First-principles data

At the PBE+D3(BJ) level, a sheet of TiSnSe4 (P21/m) (1 layer) shows an electron affinity of 5.29 eV. At the rev-vdW-DF2 level, a $\mathrm{Bi_{Sb}}^{×}$ center (site 1 of 2) in GeBi$_{2}$Sb$_{2}$Te$_{7}$ (P3m1) (36-atom cell, from the pure elements) shows a formation energy of -0.24 eV. At the rev-vdW-DF2 level, NaTaO$_{3}$ (11$\bar{2}$0) (R3c) (11.0 Å film) (remark: doubtful: it includes the strain energy of another functional's geometry) shows a surface energy of 1.30 J/m². According to GGA-PBEsol, body-centered cubic Mo (110) (6.7 Å film) (remark: doubtful: it includes the strain energy of another functional's geometry) has a surface energy of 3.26 J/m². Measurements on Mo (Im-3m) find a mean surface energy of 1.96 J/m² (at melting point). According to HSE06@PBE, a (10$\bar{1}$0) slab of zincite (ZnO) (5.7 Å film) has an electron affinity of 4.43 eV. As measured, it has an electron affinity of 4.6 eV (single crystal, (10-10) face, sputtered and annealed, extrapolated to time zero after annealing, ARUPS). According to revPBE+D3(BJ), a $\mathrm{Ga_{P}}^{×}$ center in ordered Ga$_{0.5}$Al$_{0.5}$P (P$\bar{4}$m2) (32-atom cell, from the pure elements) (remark: doubtful: it includes the strain energy of another functional's geometry) has a formation energy of 3.22 eV. According to GGA-PBE, ordered Ba$_{0.5}$Ca$_{0.5}$SnO$_{3}$ (Fm$\bar{3}$m) has an elastic Debye temperature of 521.1 K. At the GGA-PBEsol level, Ge substituting for C in TaMoCN (R3m) (1 in 7) shows a substitution energy of 2.77 eV. According to GGA-PBEsol, A-La$_{2}$O$_{3}$ (001) (12.1 Å film) has a surface energy of 0.77 J/m². At the GGA-PBE level, LiNa2AgO2 (C2/c) shows an electron effective mass of 0.86 electron masses. According to MACE-MPA-0 (machine-learned potential), KTlAg$_{6}$Se$_{4}$ (Cm) has a bulk modulus of 27 GPa. At the GGA-PBE level, the (110) surface of Ru3Ni (Cmc21) (13.5 Å film) shows a work function of 4.75 eV. At the HSE level, MgZn7O8 (Amm2) shows a computed widest gap near the Fermi level of 2.674 eV and a computed gap between filled and empty levels of 2.674 eV. According to GGA-PBE, Ti$_{3}$Co$_{3}$Si$_{2}$Ge (P$\bar{6}$) has a magnetic moment of 0.05 μB per atom. According to GGA-PBEsol, HfNb$_{2}$CN$_{2}$ (10$\bar{1}$0) (P$\bar{3}$m1) (10.9 Å film) has a work function of 4.16 eV. At the GGA-PBEsol level, a $\mathrm{Ag_{Se}}^{×}$ center (next to 3 Cr and 1 In) in AgInCr$_{4}$Se$_{8}$ (F$\bar{4}$3m) (28-atom cell) shows a density of states within about 0.4 eV of the Fermi level of 0.186 states/eV per atom, a spin polarisation near the Fermi level of 43.19 %, a net spin moment of the cell of 24.02 μB and a largest spin moment on one atom of 2.789 μB.